Computed values

| formula | symmetry | system | observed | method | result |
|---|---|---|---|---|---|
| VN (vanadium(III) nitride) | P63mc | (11-20) facet, thickness t = 7.4 Å | - | BLYP | density of states within about 0.2 eV of the Fermi level 0.869 states/eV per atom |
| HfSiO4 (hafnium(IV) silicate) | P63mc | (10-10) facet, thickness t = 5.1 Å | bulk HfSiO4 (amorphous): band gap 6.0 eV | HSE06@PBE | calculated band gap 6.34 eV |